Calculated properties

Al2InGaP4 (P-42m)
functional: rSCAN
remark: doubtful: it includes the strain energy of another functional's geometry
mixing enthalpy with respect to P-43m In3GaP4 and P-43m Al3GaP4: 9.217 meV per atom